Compound	Symmetry	System	Theory	Remark	Isotropic HFCC for lanthanum-139 [MHz]	Anisotropic ¹³⁹La hyperfine coupling constant b (A∥ = a + 2b) [MHz]
hexagonal lanthanum oxide	P-3m1	zirconium-for-lanthanum substitution paired with a vacant oxygen site, charge +2, spin 1/2, on the O site with 4 La at a mean 2.39 Å, about C3v symmetry, nucleus: La with 7 O at 2.37 to 2.72 Å, 3.92 Å from the atom with the most spin, mean of 3 alike	DFT-HSE06	hardly checked against measurements for such a metal; the orbital term is left out, and may be large; the isotropic part lacks core polarization	17.6	0.33